DFT-r2SCAN gives F at the [1-210](20-21) STGB in hcp Ru (tilt axis [1-210], boundary plane (20-21)) (one solute atom per 0.72 nm²) (remark: not checked against measurements; the host has moments that may be an artifact) a surface binding energy of the solute relative to a substitutional site in bulk Ru, negative for binding, for the site inherited from the cleaved boundary of -4.50 eV.
DFT-r2SCAN gives Ni at the Ru(0001)/Si-terminated 3C-SiC(111) coincidence interface (one solute atom per 0.76 nm², matched at 4:3 surface cells, rotated by 30°, SiC strained by 1.4% and 1.4%) (remark: not checked against measurements; an idealized interface, with no sites tried inside the SiC; includes a transfer of charge that parted faces wouldn't have) a fracture-surface segregation energy of a solute from a substitutional site in bulk Ru to the SiC fracture surface, negative if bound of -0.24 eV.
r²SCAN+rVV10 gives interfacial Al in the Ru(0001)/two-layer graphene coincidence supercell (one solute atom per 0.82 nm², matched at 13:16 surface cells, rotated by 13.9°, graphene strained by -1% and -1%) (remark: not checked against measurements; an idealized interface, with no sites tried inside the graphene) a free-surface segregation energy from a substitutional site in bulk Ru (negative if bound) (solute on the graphene fracture surface) of 3.38 eV.